Simulation summary

formula & case & functional & remark & surface energy σ (mean of both faces, relative to the crystal and free H2O at 0 K) [J m⁻²] & ΔE per adsorbed H$_2$O with respect to the clean film (negative when adsorption is favored) [eV] \\
\hline
substrate-free HfO$_2$ film 6 cation layers thick, cut parallel to the (101) plane of the tetragonal P42/nmc crystal & indexed on a 3.6 × 3.6 × 5.2 Å cell, with 2 H2O taken up on each face per 45 Å² cell & PBEsol on r2SCAN+rVV10 geometries & the same calculation in r2SCAN+rVV10 missed its lab check & 0.19 & -1.471 \\